orthorhombic Sr₂PtO₂S₂ (space group Imm2, orthorhombic), +1% [001] uniaxial strain | GGA-PBE (remark: doubtful) | density of states within about 0.2 eV of the Fermi energy: 0.118 states/eV per atom
orthorhombic CoNiGeSi (space group Pmc2₁, orthorhombic) | r²SCAN | density of states within about 0.2 eV of the Fermi energy: 0.325 states/eV per atom
CdYPd (space group P-62m) | LDA (VWN) | density of states within about 0.2 eV of the Fermi energy: 0.735 states/eV per atom
L12 LaPb₃, (001) biaxial strain, ε = +2% | LDA | density of states within about 0.2 eV of the Fermi energy: 0.647 states/eV per atom | mean biaxial stress (tension positive): 1.222 GPa
monoclinic ordered NiSi₀.₂₅Ge₀.₇₅ (space group Pm, monoclinic), (100) biaxial strain, ε = -2.4% | LDA | density of states within about 0.2 eV of the Fermi energy: 0.270 states/eV per atom | mean biaxial stress (tension positive): -4.760 GPa
CuAu (space group P4/mmm), on the lattice of CuIn | r²SCAN | density of states within about 0.2 eV of the Fermi energy: 0.319 states/eV per atom
PtCu3Al4 (space group P4/mmm), +3% biaxial strain in the (001) plane | LAK | density of states within about 0.2 eV of the Fermi energy: 0.262 states/eV per atom
rhombohedral Co₃NiSi₄ (space group R3, rhombohedral), +3% [11̄00] uniaxial strain | rSCAN | density of states within about 0.2 eV of the Fermi energy: 0.390 states/eV per atom